First-principles data

C₇H₆ClNO₅ (P1̄, no. 2) by r²SCAN → r2SCAN gap without the coupling 2.36 eV
CdSnSBr₂ (Cmcm, no. 63) by r²SCAN → r2SCAN gap without the coupling 2.52 eV; vs measured: CdSnSBr2 (orthorhombic): band gap = 2.72 eV
CsAu(N₃)₄ (C2/c, no. 15) by r²SCAN → r2SCAN gap without the coupling 1.76 eV
BaCd₂Ti₂O₇ (Imm2, no. 44) by r²SCAN → r2SCAN gap without the coupling 2.29 eV
CsNa₂BSeS₂ (Pmmn, no. 59) by r²SCAN → r2SCAN gap without the coupling 2.60 eV
stannite-type CZSiS by r²SCAN → r2SCAN gap without the coupling 1.65 eV; vs measured: Cu2ZnSiS4 (orthorhombic, wurtzite-derived, Pmn21): band gap = 3.04 eV
KRhO2 (R-3m) by r²SCAN → r2SCAN gap without the coupling 1.78 eV
BaCa4Se5 (C2/m) by r²SCAN → r2SCAN gap without the coupling 2.39 eV